Calculated properties

bilayer of GaSe-type GaInTe2 (Te-Ga-In-Te from the bottom) in AbbA BaaB stacking, stacking sequence read from the bottom up, capital letters denote anions by HSE06-D3(BJ) on r²SCAN+rVV10 geometries (remark: not checked against measurements) → potential step ΔV (upper minus lower vacuum) -226.1 mV
Al2SiO5 glass, reaction Al-O + NH3 → Al-NH2 + H-O of one molecule with one Al-O bond, attack on the Al of an AlO4 unit at one 1.7 Å bond chosen for a low saddle point, leaving O shared by 2 Al with a bridging angle of 126° by rev-vdW-DF2 on r²SCAN+rVV10 geometries (remark: not checked against measurements; a learned potential made the glass; other bonds change too; the search is unsure in glasses with a metal) → ΔE(free molecule + empty glass → pre-reaction complex) -0.75 eV
amorphous 2:1:1 indium-gallium-zinc oxide, In atom (bonded to 7 O; 3.90 Å from the defect) at an O vacancy holding one H (charge -1; as H on metal; the missing O was bonded to 1 In, 2 Ga and 1 Zn; nearest metals Ga at 1.6 Å, Ga at 1.6 Å, Zn at 2.1 Å, In at 2.1 Å and In at 3.7 Å) by r2SCAN meta-GGA (remark: not checked against measurements; a learned potential made the glass; it may ionize in a larger cell; metals trap two of the electrons, and in HSE06 such forms are almost never as stable as charge +1; without the cell's charged background, about 0.2 eV higher per unit of positive charge; with the core hole its sign may differ) → In 1s binding energy shift without final-state effects, relative to the In average in the defect-free film 0.00 eV, initial-state ΔBE(In 1s) vs. the same atom without the defect -0.14 eV
cyclo[CH2CHCHCHCHCHCHCH] adsorbed on Rh(100) by optB88-vdW//rev-vdW-DF2 (remark: the same calculation in rev-vdW-DF2 missed its lab check) → formation energy referenced to gas-phase CH4 and H2 5.82 eV
thermal ALD of nickel on Ni(111) from Ni(N,N'-dimethylacetamidinate)2 with NH3 then H2 as co-reactants, doses: 10 Pa for 2 s then 100 Pa for 10 s then 100 Pa for 10 s, with 5 s purges, Me-amd: N,N'-dimethylacetamidinate by a mean-field microkinetic model on rev-vdW-DF2 (worse than guessing on published processes) (remark: this model missed its lab check; the model has no sink for the precursor's carbon, so any that stays limits growth; no growth of Ni; that may be false, as this functional puts deposition too far uphill) → net growth per cycle (GPC) of Ni at 100 °C 0.00 atoms/nm², net growth per cycle (GPC) of Ni at 200 °C 0.00 atoms/nm²
amorphous 5:1:6 indium-gallium-zinc oxide, O atom (bonded to 1 In and 3 Zn; 3.83 Å from the defect) at an O vacancy holding one H (charge -1; as H on metal; the missing O was bonded to 1 In and 2 Zn; nearest metals Zn at 1.9 Å, Zn at 2.0 Å, In at 2.4 Å, In at 2.7 Å and Zn at 2.8 Å) by r2SCAN meta-GGA (remark: not checked against measurements; a learned potential made the glass; metals trap two of the electrons, and in HSE06 such forms are almost never as stable as charge +1; without the cell's charged background, about 0.2 eV higher per unit of positive charge; with the core hole its sign may differ) → O 1s binding energy shift without final-state effects, relative to the O average in the defect-free film -0.24 eV, initial-state ΔBE(O 1s) vs. the same atom without the defect 0.01 eV
monoclinic zirconium oxide, silicon-chlorine pair (SiZr–ClO), O site (3 × Zr, 2.05–2.16 Å), q = -1 by r2SCAN meta-GGA → q_Bader(O) for one atom 3.1 Å from the defect center -1.50 e, q_Bader(O) for one atom 3.2 Å from the defect center -1.28 e, q_Bader(Zr) for one atom 3.4 Å from the defect center 2.60 e, q_Bader(Zr) for one atom 3.5 Å from the defect center 2.66 e, q_Bader(O) for one atom 3.5 Å from the defect center -1.30 e, q_Bader(Zr) for one atom 3.6 Å from the defect center 2.63 e
amorphous In-Zn oxide (In:Zn = 5:1), O atom (neighbours In at 2.08 Å (which has 5 O), Zn at 2.11 Å (4 O), In at 2.20 Å (5 O), In at 2.36 Å (6 O); 2.85 Å from the defect) at an O vacancy (charge 0; the missing O was bonded to 2 In and 1 Zn; nearest metals Zn at 1.7 Å, In at 2.1 Å, In at 2.5 Å, Zn at 2.7 Å and In at 3.0 Å), 1 eV broadening, energy scale calibrated to ZnO's measured peak by r²SCAN with half a core hole (remark: such values missed their lab check; a learned potential made the glass; it may ionize in a larger cell) → O K-edge absorption onset at a cross section of 0.25 Mb 531.34 eV, O K-edge absorption centroid position in the 528–548 eV window 538.11 eV, location of the 1st of 3 maxima in the O K-edge absorption cross-section 533.8 eV, position of the 2nd of 3 oxygen K-edge absorption peaks 538.2 eV, position of the 3rd of 3 oxygen K-edge X-ray absorption peaks 544.3 eV
bare rutile SnO2(110), ordered monolayer of the thiol C12H23F3S (R-SH → RS* + H*, R = 12,12,12-trifluorododecyl, H* on a surface anion), Γ = 4.66 molecules nm⁻², 2/cell by r²SCAN+rVV10 on rev-vdW-DF2 geometries (remark: this kind of calculation missed its lab check; sensitive to the slab's thickness; such changes were mostly too negative; may be far off, as the layer closes the slab's gap) → work function shift ΔΦ on coating (vacuum-level step, excluding band bending) -0.34 eV
(10-10)-oriented AlN whose outermost Al atoms each carry one NH2 and whose outermost N atoms each carry one H, N atom (in C3H10AlN2O; bonded to H, N and Al; accepting an H bond from N) of the adsorbed product of the step N-AlMe(OiPr)* + N2H4 → N-Al(OiPr)(NHNH2)* + CH4 (earlier: AlMe2(OiPr) monomer binds at N-H and loses Me as CH4), at a coverage of 1.08/nm² by HSE06 ΔSCF on r²SCAN+rVV10 geometries (remark: not checked against measurements; the product may have lower forms) → N 1s BE shift (reference: N attached to N and 2 H in N2H4 vapor) -3.21 eV
zirconium orthosilicate [I4_1/amd], zirconium vacancy defect (VZr), spin-polarized, total moment 1 μB at charge state -1 and 0 μB at charge state -2 by HSE06 hybrid DFT (remark: one charge is never the lowest (negative U); such values missed their lab check) → emission linewidth at 0 K for electron capture by the -1 charge state 0.67 eV
BiSbTe3 [P2/m], yttrium-on-bismuth substitution (YBi), ordered alloy by r²SCAN+rVV10 → nearest-neighbour Y–Te distance, charge state 0 3.09 Å, displacement of Y from the lattice site in charge state 0 0.15 Å
α-cristobalite SiO2(101) with 4.9 single silanols per nm², band of the wag of SiH2 bonded to N and O (mixed with the C-C stretch of CH3 bonded to C; one mode per cell) at the reacting site after the step O-SiMe3* + SiH2(NEt2)2 → O-SiH2(NEt2)* + SiMe3(NEt2) (earlier: SiMe3(NMe2) binds at O-H and loses NMe2 as HNMe2), 1.6 nm² cell by rev-vdW-DF2 (remark: such values missed their lab check in r2SCAN+rVV10; the product may have lower forms) → harmonic wavenumber 899 cm^-1
gas-phase silylation reaction Sc(N(CH3)2)3 + Si2H6 → Sc(N(CH3)2)2(SiH3) + SiH3N(CH3)2 by ωB97X-D3(BJ) → entropy change at 298 K and 1 bar from the separated reactants to the singlet activated complex of step 1 of 2 -184.2 J/(mol K), ZPE correction to the TS enthalpy relative to the isolated reactants (singlet surface, step 1 of 2) 10.0 kJ mol⁻¹
a regular Si-Si bond with added 2 H near the interface of SiO2 on Si0.5Ge0.5(001) strained to Si, 1.6 Å into the Si0.5Ge0.5 from interface 1 by TASK (remark: one site in one model; one charge is only metastable; the passivant doesn't stay bonded at the defect; includes a wider rearrangement of the stack; its depth differs with its charge; the same calculation in HSE06 missed its lab check) → energy of the +2/0 transition level relative to the valence-band edge of Si0.5Ge0.5 -1.74 eV
the reaction Pt(acac)2(g) + 5 H2(g) → Pt(s) + 4 CO(g) + 6 CH4(g), acac: acetylacetonate by ωB97M(2) with measured sublimation enthalpies (remark: the same calculation in ωB97M-V missed its lab check) → change in enthalpy on reaction, ΔH, at 298 K -2.96 eV
hydroxylated (0001) surface of wurtzite ZnO with 5.6 bridging OH groups per nm², O atom (bonded to C, and to Zn of the surface; O-C 1.17 Å, O-surface Zn 2.27 Å) of intact adsorbed Mo(CO)6, at a coverage of 0.92/nm² by r²SCAN ΔSCF on r²SCAN+rVV10 geometries (remark: not checked against measurements; the slab has an unscreened polarization field; a bond of the surface opens) → shift in O 1s binding energy from O bonded to C in gaseous hexacarbonylmolybdenum -3.65 eV, initial-state part of the O 1s shift (relative to O bonded to C in gaseous hexacarbonylmolybdenum) -2.20 eV, final-state (screening) part of the O 1s shift (relative to O bonded to C in gaseous hexacarbonylmolybdenum) -1.45 eV
substitutional nitrogen (N_O) with additional fluorine near the a-Al2O3/a-InGaZnO4 heterointerface, at a depth of 2.5 Å in amorphous InGaZnO4 from interface 1 by HSE06 hybrid DFT (remark: one site in one model; not checked against measurements) → F binding energy at fixed charge state q = -1 (free-atom reference, positive = bound) 2.96 eV
AlCl2 adsorbed on Ir(111) precovered with 4.8 AlCl per nm², 1.03 nm² cell by RPBE//rev-vdW-DF2 (remark: the same calculation in rev-vdW-DF2 missed its lab check on clean surfaces) → reaction energy of formation from solid aluminum, gaseous HCl and gaseous H2 -3.19 eV, adsorption energy difference from the bare surface (positive if weaker) 0.12 eV
the gas-phase ligand exchange WO(CH3)3Cl + Al(CH3)3 → WO(CH3)4 + Al(CH3)2Cl by ωB97X-D3(BJ) → ΔS‡ (298 K, 1 bar, singlet path, vs. separated reactants) -217.2 J/(mol K), ΔE_ZPE (singlet TS minus separated reactants) 12.7 kJ mol⁻¹
MgSiO3 glass, reaction Si-O + HCl → Si-Cl + H-O of one molecule with one Si-O bond, for one 1.63 Å Si–O bond chosen for a low-energy transition state, attacked Si bonded to 4 O, leaving O bonded to 1 Si and 2 Mg at 113° and 127° to that bond by rev-vdW-DF2 on r²SCAN+rVV10 geometries (remark: the same calculation in r2SCAN+rVV10 missed its lab check on reaction energies; a learned potential made the glass; other bonds change too; the search is unsure in glasses with a metal; the molecule falls apart with no barrier; the attacked bond doesn't fully break) → reaction energy ΔE referenced to the isolated molecule and the bare glass, negative if favorable 0.51 eV
TiSi [Pnma], W migration by the vacancy mechanism, on Ti's site, paired with a vacancy of Ti, axes b < c < a by r2SCAN meta-GGA (remark: this method missed its lab check) → diffusion activation energy at constant vacancy concentration 3.83 eV
oxidation of the Si–Si bond in the silicon cluster model Si(SiH3)(OH)2-SiH3 by HO2⁻ in aqueous solution, 1 M etchant solution, multistep oxidation mechanism, no additional H₂O modeled explicitly by ωB97M-V/SMD//B3LYP-D4 (remark: this method missed its lab check; with so few waters the separated reactants lie too high, so the etchant seems too reactive) → free energy of the pre-reaction complex with respect to the isolated reactants at 25 °C -27.2 kJ mol⁻¹, Gibbs free energy difference ΔG at 25 °C of transition state 1 (Si-O formation accompanied by H transfer) with respect to the sum of the isolated reactants -2.2 kJ mol⁻¹, ΔG(INT) vs. separated reactants (adduct, 25 °C) -34.4 kJ mol⁻¹, relative Gibbs energy of TS2 at 25 °C (forming Si–O, breaking Si–Si and O–O, separated reactants = 0) -18.4 kJ mol⁻¹, ΔG of the product complex vs. separated reactants (25 °C) -578.1 kJ mol⁻¹
gas-phase dissociative electron attachment e⁻ + PhPO3H2 → Ph⁻ + PO(OH)2, parent molecule: phenylphosphonic acid by CCSD(T)//ωB97X-D3(BJ) (remark: not checked against measurements) → thermodynamic energy threshold E_thr at 0 K 3.30 eV